* TiVC2 (I41/amd), spin-orbit: if heavy: r²SCAN with the coupling to phonons Sommerfeld coefficient γ in r2SCAN, with any correction for spin-orbit coupling 4.50 mJ/(mol K²)
* Pa$_{4}$Cu$_{2}$O$_{11}$ (C222$_{1}$): r²SCAN+U shear modulus 42.5 GPa, Young's modulus 115 GPa
* ScHfInN (P-3m1): PBEsol magnetic moment 0.0 μB per atom
* CuB3SeS3 (C2/m): r2SCAN lattice thermal conductivity in its best direction at 300 K by the Boltzmann equation in r2SCAN 5.57 W/(m K)
* Pb$_{2}$Ca$_{3}$Si$_{3}$O$_{11}$ (P3): r2SCAN density 4.76 g/cm³, energy above competing phases 16 meV/atom, cohesive energy 5.85 eV/atom
* AgZn2BO4 (I-42m): phonons at Γ and the response to a field (r²SCAN) static permittivity, as AMSET was given it 10.3, polar phonon's effective energy 62 meV
* Zn$_{2}$Rb$_{2}$P$_{2}$Cl(112) slab (I4/mmm): PBEsol surface energy 0.3 J/m²
* PbRa(010) slab (Cmcm): r2SCAN surface energy 0.2 J/m²
* Ca4CrIrV2O12 (P-1): r²SCAN+U lowest optical vibration 113 cm⁻¹
* LiB2C2 (Pnnm): r2SCAN shear modulus 68 GPa, Young's modulus 170 GPa
* Li2Zr2Rh2TlSb (I-42d): r²SCAN+rVV10 density 9.06 g/cm³, energy above competing phases 53 meV/atom, cohesive energy 4.70 eV/atom
* Ir$_{2}$RhNi$_{2}$ (Cmcm): r2SCAN mean ε2 of the transitions between bands from 800 to 2500 nm 86.0, mean absorption of a small sphere in water from 700 to 1350 nm 2.3 μm² per μm³, mean absorption of a small sphere in water from 400 to 700 nm 8.5 μm² per μm³